Simulation summary

ωB97X-D3(BJ) run on the gas-phase ligand exchange AlH(C2H5)2 + BH3 → AlH2(C2H5) + BH2CH2CH3 finished: r_Al–H (new bond in product 1) = 1.59 Å, Mayer's bond order for the new aluminum-hydrogen bond in the first-listed product = 0.95, Hirshfeld atomic charge of aluminum in product 1 = 0.51 e, interatomic distance R(B-C) of the newly created bond in the second product = 1.56 Å, Mayer bond order of the new B-C bond in the second product = 1.10, Hirshfeld charge of the boron atom in the second product = 0.17 e